Calculated properties

DFT (r2SCAN) predicts that tetragonal Ca2Sn9Y (No. 123) has a N(E_F) of 0.38 per eV per atom.
DFT (r2SCAN) gives La3Au7Si4 (C2/m) an unscreened intraband plasma energy of 3.04 eV, a lowest principal unscreened plasma frequency of 2.60 eV, a lowest plasmon energy of 13.09 eV, a negative of the ratio of the real to the imaginary part of the permittivity at 633 nm of 0.02, a solar energy absorption of an opaque layer of 44 % and a VLT (10 nm film) of 22 %.
hybrid DFT (HSE06) predicts that trigonal Br6KLiRu (No. 149) has a calculated smallest direct band-gap energy E_g,dir of 1.57 eV.
r2SCAN+U predicts that orthorhombic Fe2O5P (No. 62) has a net spin moment of 0.00 Bohr magnetons per atom.
DFT (r2SCAN) gives tetragonal CuNiPt6 (No. 123) a principal EFG component V_zz at the Ni site of 6.31 ×10²¹ V/m², a (V_xx − V_yy)/V_zz at the Ni site of 0.00, a Ni quadrupolar coupling magnitude of 24.7 MHz and a frequency of the uppermost Ni NQR line of 12.4 MHz.
DFT (r2SCAN) predicts that cubic CaNi4Sb12 (No. 204) has an E_form of -0.21 eV atom⁻¹.
DFT (r2SCAN) predicts that Ba4Bi3F17 (P1) has an elastic constant C45 of 0.0 GPa, an elastic constant C46 of 3.0 GPa and an elastic constant C56 of 2.4 GPa.
DFT (r2SCAN) gives hexagonal Al3CrSn2Y3 (No. 189) an average Y Bader charge of 1.54 e, an average Cr Bader charge of -0.75 e, an average Al Bader charge of 0.06 e and an average Sn Bader charge of -2.02 e.
DFT (r2SCAN) predicts that CTA (AsCsO5Ti) has an electron effective mass along [001] of 2.9 mₑ, an electron m* (∥ b) of 8.5 mₑ and an electron effective mass along a of 22 mₑ.
DFT (r2SCAN) predicts that Cs2Cu3TiF12 (P21/c) has a B/G of 1.65, a v_l of 3.70 km/s, a transverse wave speed c_T of 2.14 km/s, a mean sound speed of 2.38 km/s, a T_D of 282 K and an amorphous limit of the lattice thermal conductivity of 0.71 W/(m·K).
DFT (r2SCAN) gives Y4Rh2Ir (R-3m) a bulk modulus B_0 of 94 GPa.
r2SCAN+rVV10 shifted to the HSE06 gap gives monoclinic LaP2S7Tl2 (No. 12) a lowest photon energy with direct absorption coefficient α_dir ≥ 1 μm⁻¹ of 3.53 eV, a calculated blueshift of the absorption onset from the bandgap of 0.47 eV, a lowest photon energy with direct absorption coefficient α_dir ≥ 10 μm⁻¹ of 4.03 eV, an absorption coefficient at 589 nm from direct transitions of 0.00 per μm and a theoretical maximum power conversion efficiency of a 0.5 μm thick solar cell from direct absorption of 1.5 %.
GW (G₀W₀@r2SCAN) predicts that Nb2Co2InSb (I-42d) has a calculated band gap of 0.91 eV.
DFT (r2SCAN) predicts that monoclinic Ag2Ba2In (No. 12) has an E_form of -0.34 eV atom⁻¹.
DFT (r2SCAN) gives Au13Ga2 (P-1) an average Au Bader charge of -0.12 e and an average Ga Bader charge of 0.81 e.
r2SCAN+rVV10 gives tetragonal FrHSe (No. 87) an electron DOS effective mass of 0.26 mₑ, an effective density of states at the conduction band edge at 300 K of 3.2e+18 cm^-3, an energy distance from the lowest conduction band to the next of 0.14 eV, a m_h* of 1.5 mₑ, a DOS effective mass m*_DOS (holes) of 2.2 mₑ and an effective density of states in the valence band at 300 K of 8.3e+19 cm^-3.